Computed values

Compound & Space group & System & Functional & Result \\
\hline
Ni$_{3}$Co$_{3}$Fe$_{2}$ & Pmmm & -1.2% [100] uniaxial strain & DFT-PBE & lattice constant a 3.485 Å; lattice constant b 3.579 Å; lattice constant c 7.081 Å; density 8.736 g/cm³; mean distance to the nearest neighbour 2.480 Å; shortest distance from Fe to its first shell of neighbours 2.478 Å \\
NbSrBaO$_{4}$ & I4mm & - & DFT-PBE & density of states within about 0.2 eV of the Fermi level 0.397 states/eV per atom \\
PbGeSi4 & Imm2 & - & PET-MAD-S 1.6 (machine-learned potential) & formation energy 0.21 eV/atom \\
CoNiB & Fmmm & - & PET-OMat-S (machine-learned potential) & shear modulus (Hill average) 110.6 GPa; Young's modulus (Hill average) 290.7 GPa; Poisson's ratio (Hill average) 0.314; longitudinal speed of sound in a polycrystal 7.042 km/s; transverse speed of sound in a polycrystal 3.668 km/s; elastic Debye temperature 595.4 K \\
Al$_{2}$GeO$_{5}$ & Pnma & constrained to the Al$_{2}$SiO$_{5}$ lattice & DFT-HSE06 & calculated smallest direct gap 6.160 eV \\
WTi$_{2}$N$_{3}$ & P-3m1 & - & DFT-r2SCAN & calculated band gap 0.00 eV \\
Sn$_{2}$SSe$_{3}$ & P3m1 & - & PBE+D3(BJ) & bulk modulus 35 GPa \\
Ga$_{4}$CdAs$_{4}$S & R3m & - & DFT-r2SCAN & lattice constant a 4.021 Å; lattice constant c 49.76 Å; density 5.171 g/cm³; mean distance to the nearest neighbour 2.437 Å \\